4H-SiC (P63mc), substitutional Sc impurity at the Si site neighboring a substitutional Cl impurity at the C site, 4H polytype, charge +1, spin 1/2, on the quasi-cubic site of C and the quasi-cubic site of Si, about Cs symmetry, nucleus: Si with 3 C at 1.83 to 1.84 Å, 1 Cl at 2.53 Å and 2 Si at 2.60 to 2.61 Å, with the most spin / HSE06 (remark: the isotropic part lacks core polarization) / ²⁹Si A-tensor principal component of least magnitude -79.9 MHz / ²⁹Si principal hyperfine coupling constant (intermediate in magnitude) -80.2 MHz / largest-magnitude principal component of A(²⁹Si) -238 MHz
Si, Te substitutional neighboring a S substitutional, charge +1, spin 1/2, about Cs symmetry, nucleus: Si with 4 Si at 2.35 to 2.37 Å, 5.87 Å from the atom with the most spin, mean of 2 alike / HSE06 (remark: probably depends on the cell's size; sensitive to the k-mesh; the isotropic part lacks core polarization) / ²⁹Si A-tensor principal component of least magnitude -16.1 MHz / ²⁹Si principal hyperfine coupling constant (intermediate in magnitude) -16.4 MHz / largest-magnitude principal component of A(²⁹Si) -17.8 MHz